Calculated properties

1. H5 Na3 Ni1 in Cmcm, (111) slab, terminated by Na over Na and 2 H, from the bulk band edges: r2SCAN ionization potential (IP) 2.52 eV
2. In2Te5 in C2/m, (20-1) surface, ending in Te over Te and In, from the bulk band edges: HSE06 ionization potential (IP) 5.19 eV
3. ottemannite ditin trisulfide, (100) slab, terminated by Sn (out of SnS) over S (out of SnS), S, Sn (out of SnS), S (out of SnS) and SnS, from the bulk band edges: r2SCAN+rVV10 ionization potential (IP) 4.79 eV; vs observed: Sn2S3 (Pnma): ionisation energy = 4.66 eV (single crystal, 300 K, XPS)
4. Ag1 Al1 S4 Zn2 in I-42m, (110) slab, terminated by AgAlS2 over S, from the bulk band edges: HSE06 ionization potential (IP) 6.65 eV